Calculated properties

theta-Al2O3 (C2/m) | hybrid DFT (HSE06) | calculated band gap Eg: 6.60 eV [observed: band gap 7.4 eV (θ)]
GaNiPr (No. 129) | DFT (r2SCAN) (remark: 4f levels left out) | calculated band gap Eg: 0.00 eV
Ba2Sr4Al3Sb3O18 (I4/mmm) | hybrid DFT (HSE06) | calculated band gap Eg: 3.79 eV
Hf3Ta2N6 (P-3m1) | DFT (r2SCAN) | calculated band gap Eg: 0.00 eV
ZnK6As2Te (No. 166) | hybrid DFT (HSE06) | calculated band gap Eg: 1.62 eV
V2B5 (No. 166) | DFT (r2SCAN) | calculated band gap Eg: 0.00 eV
Ba6Y6CoPd24Zn8 (Pm-3m) | DFT (r2SCAN) | calculated band gap Eg: 0.00 eV
SiPN (No. 62) | hybrid DFT (HSE06) | calculated band gap Eg: 1.07 eV
U4MnN8 (No. 123) | hybrid DFT (HSE06) | calculated band gap Eg: 0.38 eV
ZnO (zinc oxide) (No. 220) | hybrid DFT (HSE06) | calculated band gap Eg: 2.14 eV [observed: ZnO (P63mc): band gap 3.2 eV (300 K)]
2H-silicon carbide (No. 186) | an optimally tuned hybrid | calculated band gap Eg: 3.48 eV [observed: band gap 3.2 eV (2H)]
Sr4GeTe2 (No. 62) | hybrid DFT (HSE06) | calculated band gap Eg: 0.25 eV
MgMo2O7 (Pa-3) | hybrid DFT (HSE06) | calculated band gap Eg: 5.13 eV
ordered WTe1.75Se0.25 (No. 186) | hybrid DFT (HSE06) | calculated band gap Eg: 1.25 eV
W3Bi2Sr2SiO16 (No. 81) | hybrid DFT (HSE06) | calculated band gap Eg: 4.45 eV
HgF2 (P-3m1) | r2SCAN+D4 | calculated band gap Eg: 1.26 eV